First-principles data

formula, space group, case, functional, remark, result, lab value
NaBiAsBr, #160, "neutral bismuth vacancy, 28 atoms per supercell, pure elements as reference", SevenNet-0 (machine-learned potential), doubtful: it includes the strain energy of another functional's geometry, defect formation energy 1.55 eV, -
In4AlP4As, R3m, -, PET-OMAD-S (machine-learned potential), -, formation energy from the elements -0.25 eV/atom, -
TiNbGe2Si2, C2, "(100) surface, 4.3 Å film", DFT-PBE, -, surface energy σ 1.33 J m⁻², -
MgAl3, #65, "neutral aluminum vacancy (next to 8 Al and 4 Mg), Al-rich case, periodic cell with 32 atoms", DFT-PBEsol, -, defect formation energy 1.03 eV, -
InGaScAlO6, #8, -, SCAN, doubtful: it includes the strain energy of another functional's geometry, energy relative to the composition-weighted average of InGaAl2O6 and InGaSc2O6 in their Cm forms 5.250 meV atom⁻¹, -
(311)-oriented body-centered cubic Mo surface, -, film 5.7 angstroms in thickness, DFT-PBEsol, -, work function Φ 4.05 eV, "Mo (Im-3m): work function = 4.5 eV (polycrystal, Kelvin probe)"
Hf2Ni8As3P, #38, -, DFT-r2SCAN, -, calculated E_gap 0.00 eV, -
(11-20)-oriented Ga2NAs surface, #156, film 3.6 angstroms in thickness, r2SCAN+rVV10, -, E_vac − E_CBM 3.19 eV, -
InGaPSb, #26, -, PBEsol+SOC, doubtful: the gap is so narrow that the bands may be crossed or inverted, calculated E_gap 0.10 eV, -
(010)-oriented ordered Sn0.5Si0.5O2 surface, #65, film 15.9 angstroms in thickness, DFT (LDA), -, nearest-neighbor distance averaged over all atoms 1.828 Å; film thickness t from the outermost nuclear positions 15.12 Å; shortest interatomic distance d_min 1.727 Å, -
hexagonal Laves phase Be2Mo, -, "neutral molybdenum antisite on the beryllium site (site 2 of 2), 36-site supercell", DFT-PBEsol, -, mean density of states in a window of roughly ±0.4 eV centred on EF 0.354 states/eV per atom, -
ZrTi2N3, #71, -, MACE-MPA-0 (machine-learned potential), -, bulk elastic modulus 248 GPa, -
Cd2ZnSeSTe, #25, "chlorine on the sulfur site (next to 2 Cd and 2 Zn), site fraction 1/4", DFT-PBEsol, -, calculated largest Eg near the Fermi energy 0.278 eV; calculated electronic gap between occupied and empty levels 0.000 eV, -
(001)-oriented MgSiO3 surface, #12, film 5.5 angstroms in thickness, DFT-PBEsol, -, E_vac − E_VBM 6.45 eV, -
ordered Sb2Se1.5Te1.5, #2, -, PBE+D3(BJ), -, lattice constant a 4.154 Å; b lattice parameter 7.185 Å; unit-cell parameter c 9.929 Å, -
BaLiTeF, P4/nmm, "(100) surface, 4.5 Å film", rSCAN, -, E_vac − E_CBM 2.49 eV, -